PBEsol run on Sc3SnTe2 (Immm) finished: lowest q = 0 optical phonon frequency ν_opt (minus sign if imaginary) = 56.82 cm^-1
PBEsol run on AlLuMgO4 (Imma), uniaxial [010] strain of +2% finished: lowest q = 0 optical phonon frequency ν_opt (minus sign if imaginary) = 69.41 cm^-1, direction-averaged optical dielectric constant = 3.639, zero-frequency electronic refractive index (directional average) = 1.908
r²SCAN run on ordered Hg0.25Cd0.75Te (I-42m) finished: lowest q = 0 optical phonon frequency ν_opt (minus sign if imaginary) = 27.71 cm^-1, κl,avg (300 K) = 1.731 W m⁻¹ K⁻¹, c-axis κ_lat at 300 K = 1.748 W m⁻¹ K⁻¹, orientation-averaged phonon thermal conductivity at 300 K for isotopically pure material = 1.739 W m⁻¹ K⁻¹
PET-MAD-S 1.6 (machine-learned potential) run on Ni2LaPC (Cmcm), using the LaNi2PN cell parameters finished: lowest q = 0 optical phonon frequency ν_opt (minus sign if imaginary) = 102.6 cm^-1